DFT results

1. Tl2GeCl5Br in I4mm: DFT-PBEsol electron band mass 0.38 m0
2. FeInCaF$_6$ in No. 149: DFT-PBEsol (remark: doubtful) electron band mass 7.15 m0
3. Ag$_2$Cs$_3$Cl$_2$Br$_3$ in No. 139: DFT-HSE06 electron band mass 0.39 m0
4. BiSbSe$_2$Te in No. 11: rVV10 (remark: doubtful: the gap is so narrow that the bands may be inverted) electron band mass 0.11 m0
5. ScLiSSe in No. 156: mBEEF electron band mass 1.17 m0
6. Ca5TeSe4 in Immm: optB86b-vdW (remark: doubtful) electron band mass 0.39 m0
7. HgLiCsTe$_2$ in No. 119: mTASK electron band mass 0.25 m0
8. ZnMg3SeTe2S in Pm: DFT-r2SCAN electron band mass 0.21 m0
9. Ag$_3$As$_{11}$ in No. 8: DFT-r2SCAN electron band mass 0.21 m0
10. Li2SiSe3 in Imm2: AM05 electron band mass 0.39 m0
11. B$_2$NP in No. 115: rev-vdW-DF2 electron band mass 0.28 m0
12. GaAlCu$_2$STe$_3$ in No. 1: DFT-r2SCAN electron band mass 0.26 m0